Calculated properties

compound & symmetry & system & theory & remark & result \\
\hline
tetragonal Pd$_{5}$SnSe & P4/mmm & neutral Pd vacancy defect (12-fold site), supercell of 28 atoms & WC & - & density of states within about 0.4 eV of the Fermi energy 0.587 states/eV per atom \\
orthorhombic Cu$_{2}$HgGeS$_{2}$Te$_{2}$ & Fmm2 & - & r2SCAN-L & doubtful: the average over energy may be far from the value at the Fermi level itself, and can even change the other way & density of states within about 0.4 eV of the Fermi energy 0.182 states/eV per atom \\
rhombohedral Co$_{2}$AgAl$_{2}$ & R3m & neutral Al-on-Ag antisite, supercell of 35 atoms & DFT-r2SCAN & - & density of states within about 0.4 eV of the Fermi energy 0.526 states/eV per atom; DOS spin polarization near E$_{F}$ -37.88 %; total spin moment per cell 20.14 μB; highest spin moment of any atom 1.699 μB \\
trigonal Au$_{3}$In$_{4}$Bi$_{3}$ & P3m1 & Zn-for-Au substitution (next to 3 Au and 4 In), 1 out of 9 & HISS & - & density of states within about 0.4 eV of the Fermi energy 0.323 states/eV per atom \\
Si6C & I-4m2 & - & r2SCAN+SOC & - & density of states within about 0.4 eV of the Fermi energy 0.036 states/eV per atom \\
TaFeAs & Pnma & V substituting for Ta, 1 in 8 & N12 & - & density of states within about 0.4 eV of the Fermi energy 0.644 states/eV per atom \\
hexagonal ScCu$_{2}$Al$_{3}$ & P6/mmm & - & DFT (LDA) & - & density of states within about 0.4 eV of the Fermi energy 0.316 states/eV per atom \\
monoclinic Sc$_{4}$BiTe$_{2}$Se & P2/m & S-for-Se substitution, 1 out of 4 & DFT-PBEsol & - & density of states within about 0.4 eV of the Fermi energy 0.529 states/eV per atom \\